At the transition-state theory on ωB97M-V//r²SCAN+rVV10 level, the reaction AlH3(NMe3) → AlH3* + NMe3 (AlH3(NMe3) = trihydrido(trimethylamine)aluminium) on model SiOCH: methylated a-SiO<sub>2</sub>, 2.8 Si-CH<sub>3</sub> nm⁻², 1.4 OH nm⁻² (lateral cell area 1.45 nm², under 10 Pa of gas) (remark: r2SCAN+rVV10 missed its lab check on sticking probabilities; one patch of a glass that a learned potential made; the saddle may be that of another motion; the slab may have a lower form; with estimated vibrations) shows a log10 of the site-normalised net rate (s⁻¹) at 150 °C, parallel reactions not considered of -2.5, a log10 of the site-normalised net rate (s⁻¹) at 250 °C, parallel reactions not considered of -1.8, a log10 of the site-normalised net rate (s⁻¹) at 350 °C, parallel reactions not considered of -1.5 and a log10 of the site-normalised net rate (s⁻¹) at 450 °C, parallel reactions not considered of -1.3.